Simulation summary

Q: What does DFT (r2SCAN) give for Si solute atom at the Σ3 (112) symmetric tilt grain boundary about [1-10] in fcc Ir (most stable site, one solute atom per 0.72 nm²)?
A: The shortest Si-Ir distance from the solute is 2.54 Å, the Bader charge of the Si solute is 1.06 e and the Voronoi volume of the Si solute is 13.8 Å³.

Q: What does DFT (r2SCAN) give for Si at the coincidence interface of Ir(111) with Si-terminated 3C-SiC(111) (most stable site, one solute atom per 0.77 nm², matched at 4:3 surface cells, rotated by 30°, SiC strained by 1.9% and 1.9%) (remark: an idealized interface, with no sites tried inside the SiC)?
A: The shortest Si-Ir distance from the solute is 2.49 Å, the shortest Si-C distance from the solute is 3.13 Å, the shortest Si-Si distance from the solute is 3.18 Å, the Bader charge of the Si solute is 1.18 e, the Hirshfeld magnetic moment of the Si solute is 0.00 μB and the Voronoi volume of the Si solute is 14.4 Å³.